* rhombohedral TlMgVO<sub>4</sub> [R3]: an optimally tuned hybrid (PBE-based, with a spin-orbit correction) calculated E<sub>g</sub>,dir − E<sub>g</sub>,fund (OT hybrid functional) 0.40 eV
* K2NiCl6 [Fm-3m]: an optimally tuned hybrid (PBE-based) calculated E<sub>g</sub>,dir − E<sub>g</sub>,fund (OT hybrid functional) 0.03 eV, tuned short-range Fock exchange fraction α 32.2 %, quadratic spread of the Wannier function used to tune the functional 3.07 Å²